{"formula": "Mo3 Ti1", "sg": "Immm", "case": "(010) surface plane, 8.8 Å film", "xc": "HSE06 hybrid DFT", "electronic density of states near the Fermi level (within about 0.2 eV) [states/eV per atom]": 0.730}